A neutral Zr vacancy in Zr2Pd9Cu in P4/mmm (24-atom cell, from the pure elements) was studied in LDA (remark: doubtful: it includes the strain energy of another functional's geometry), where its formation energy equals 6.12 eV.